DFT results

| Formula | Space group | Case | Theory | Result |
|---|---|---|---|---|
| GeNiPd | P4/nmm | - | DFT-r2SCAN | mean density of states in a window of roughly ±0.4 eV centred on E$_{F}$ 0.209 states/eV per atom |
| Ag$_{3}$CuZn$_{4}$ | R-3m | - | DFT-r2SCAN | mean density of states in a window of roughly ±0.4 eV centred on E$_{F}$ 0.254 states/eV per atom; E$_{mix}$ (ref. ZnAg and ZnCu, both Fd-3m) 25.89 meV atom⁻¹ |
| HfS$_{2}$SeSnTe$_{3}$Zr | Cm | - | DFT-PBEsol | mean density of states in a window of roughly ±0.4 eV centred on E$_{F}$ 0.370 states/eV per atom |
| HfTe$_{8}$VZr$_{2}$ | P2/m | Va$_{\mathrm{Te}}$ (q = 0) (site 2 of 4), 24-atom supercell | vdW-DF-C09 | mean density of states in a window of roughly ±0.4 eV centred on E$_{F}$ 0.588 states/eV per atom; electron spin polarization in an energy window around E$_{F}$ 30.80 %; total magnetic moment per cell 3.114 Bohr magnetons; largest single-site spin moment (m$_{max}$) 1.868 Bohr magnetons |
| GaIr$_{2}$SnSr | P4/nmm | V$_{\mathrm{Ir}}$ (q = 0) (4-fold site), 30-atom supercell | BEEF-vdW | mean density of states in a window of roughly ±0.4 eV centred on E$_{F}$ 0.505 states/eV per atom |
| AlC$_{2}$Nb$_{4}$Zn | P-6m2 | N$_{\mathrm{C}}$, substitution level 1/8 | DFT-PBEsol | mean density of states in a window of roughly ±0.4 eV centred on E$_{F}$ 0.440 states/eV per atom |
| Ir$_{2}$Pt$_{2}$Rh$_{3}$ | P-1 | - | DFT-PBEsol | mean density of states in a window of roughly ±0.4 eV centred on E$_{F}$ 1.321 states/eV per atom |
| MgRhSi$_{2}$ | Cmcm | N$_{\mathrm{i}}$ (q = 0), 32-atom supercell | HSEsol | mean density of states in a window of roughly ±0.4 eV centred on E$_{F}$ 0.207 states/eV per atom |